According to r2SCAN+rVV10, tetrakis(dimethylamido)hafnium adsorbed on a full inhibitor layer of 3-hexyne (bound by hexyne → C6H9* + ½ H2; 3.3 per nm²), less one molecule per cell, on bare (110) face of molybdenum (simulation cell cross-section 1.54 nm²) has a shortest distance from the molecule's H to the surface's Mo of 2.50 Å, a height of the precursor's Hf above the undisturbed layer's top heavy atom of 2.3 Å and a net Bader charge of the adsorbed molecule of 0.01 e. At the r2SCAN+rVV10 level, H2 adsorbed on methylated amorphous SiO2 (a model of SiOCH), with 2.8 Si-CH3 and 1.4 OH per nm², carrying the product of O-H* + Mo(NtBu)2(NMe2)2 → O-Mo(NtBu)2(NMe2)* + HNMe2 (simulation cell cross-section 1.45 nm²) (remark: one patch of a glass that a learned potential made; the reference surface relaxed to a lower form; the slab may have a lower form) shows a shortest distance from the molecule's H to the surface's Mo of 3.29 Å and a net Bader charge of the adsorbed molecule of -0.01 e.